Simulation summary

splitting of the silicon–nitrogen bond of Si(NH2)2-NH in the Si(NH2)2NH(SiH2NH)2 ring, a molecular model of silicon nitride, on reaction with HF2⁻ in water, 3 added explicit waters, c(etchant) = 1 mol/L, along the associative path by ωB97M-V/C-PCM//B3LYP-D4 (remark: this method missed its lab check; the change with temperature is unreliable; ωB97M-V's Si-N barriers are far below those from measured etch rates) => log10 k (Eyring, per bond, k in s⁻¹, 80 °C, 1 M etchant) 2.7
SiO2 glass of ordinary density modelled by the bond-switching method, reaction Si-O + NH3 → Si-NH2 + H-O of one molecule with one Si-O bond, one 1.61 Å bond taken as typical, in a 132° Si–O–Si linkage with 4 O on the attacked Si and 2 Si on the leaving-group O, once the product has formed by r2SCAN+rVV10 (remark: the glass is a bond-switching model; the attacked bond doesn't fully break) => attacked-Si Bader charge 3.24 e, Bader charge of the leaving oxygen -1.48 e, Bader charge q of the N from the incoming molecule -1.65 e, AIM charge on the hydrogen atom being transferred 0.66 e
amorphous WO3 with 4.1 OH/nm² (model of the native oxide on W), reaction O-H* + RuO4 → O* and (RuO4·H)*, lateral cell area: 1.46 nm² by optB88-vdW//r2SCAN+rVV10 (remark: not checked against measurements; one patch of a glass that a learned potential made) => ΔE_rxn (separated reactants → adsorbed products) 0.41 eV
the gas-phase dissociative electron attachment e⁻ + WCp → W⁻ + Cp by r2SCAN-D4//ωB97X-D3(BJ) (remark: not checked against measurements; a ground state's spin is unsure; a structure keeps a stray imaginary mode) => thermochemical threshold at 0 K 2.48 eV
interstitial oxygen in amorphous indium gallium zinc oxide (In:Ga:Zn = 5:1:3), at a site where it rests at charge 0 as a peroxide ion, with O bonded to Zn at 2.02 Å, Zn at 2.03 Å, In at 2.40 Å, and O bonded to In at 2.13 Å, In at 2.14 Å by HSE06 (relaxed in HSE06) (remark: a learned potential made the glass; not checked against measurements, and a related check on crystals missed; one site in one model; includes a lasting rearrangement of the glass) => (0/-) level's depth below the conduction band minimum 0.35 eV, (0/-) level relative to the valence band maximum 1.77 eV
sixfold-coordinated site on GaF3(01-12), reaction Ga(hfac)* + F* + Hhfac(g) → Ga(hfac)2* + HF(g) at a top Ga atom (originally bonded to 6 F), lateral cell area of 2.01 nm² by rev-vdW-DF2//r2SCAN+rVV10 (remark: not checked against measurements; a state may be metastable) => ΔE of ligand uptake 0.31 eV
Bi at the Cu(111)/β-Si3N4(0001) coincidence interface, one solute atom per 0.50 nm², with Si3N4 strained -0.3% and -0.3% to fit a 9:1 surface-cell match at 0° rotation by DFT (r2SCAN) (remark: not checked against measurements; an idealized interface, with no sites tried inside the Si3N4) => segregation energy at the most stable site, relative to a substitutional site in bulk Cu (negative = favorable segregation) -0.95 eV
MoH2(cyclo[CCHCHCHCH])Cp adsorbed on Mo(111) by RPBE//rev-vdW-DF2 (remark: the same calculation in rev-vdW-DF2 missed its lab check) => formation energy w.r.t. Mo(s) + CH4(g) + H2(g) 10.37 eV